Computed values

We ran N12 on La₂GaTe (P4/mmm) and found that its formation energy is -0.95 eV per atom.